DFT results

formula; space group; method; mean atomic volume [Å³ per atom]
monoclinic TmKBr4; C2/c, no. 15; r²SCAN+rVV10; 41.5
orthorhombic Cu3PtLa2; Fmmm, no. 69; r2SCAN meta-GGA; 21.1